First-principles data

Ca2AuIn (Cmcm) by DFT-r2SCAN -> q_Bader(Au) -1.17 e
orthorhombic BiAuCa2 (#63) by DFT-r2SCAN -> q_Bader(Au) -0.86 e
orthorhombic AuNa2As (#63) by DFT-r2SCAN -> q_Bader(Au) -0.61 e
hexagonal InAuTh (#189) by DFT-r2SCAN -> q_Bader(Au) -1.68 e
HfAuGa (F-43m) by DFT-r2SCAN -> q_Bader(Au) -1.90 e
half-Heusler SnAuSc (#216) by DFT-r2SCAN -> q_Bader(Au) -1.66 e